(V_O + H) complex near the interface of a HfO<sub>2</sub>/SiO<sub>2</sub> stack on a Si(001) substrate (model 2), 0.0 Å into the Si from interface 1, the upper (001) face of Si against SiO2
functional: HSE06
remark: one site in one model; this method missed its lab check
(+1/-1) charge transition level above the Si VBM: 0.85 eV

N on Si's site with added H near the SiO<sub>2</sub>/Si(001) interface, model 3, 7.3 Å into the Si from interface 1
functional: HSE06
remark: one site in one model; one charge is only metastable; the passivant doesn't stay bonded at the defect; this method missed its lab check
(+1/0) charge transition level above the Si VBM: -0.33 eV

interstitial oxygen near the interface between HfO<sub>2</sub> and Si(001), 0.9 Å into the Si from interface 2, the lower (001) face of Si against HfO2, bonded to 2 Si at charge 0, bonded to 2 Si at charge -2
functional: r²SCAN
remark: one site in one model; one charge is only metastable; its rebonding leaves an atom further out short of a bond; the same calculation in HSE06 missed its lab check
(0/-1) charge transition level above the Si VBM: 3.09 eV

interstitial iron near the interface between Si<sub>4</sub>O<sub>5</sub>N<sub>2</sub> and Si(001), 0.2 Å into the Si from interface 2, bonded to 1 N + 4 Si at charge +2, bonded to 1 N + 5 Si at charge -1
functional: TASK
remark: one site in one model
(+1/0) charge transition level above the Si VBM: 0.70 eV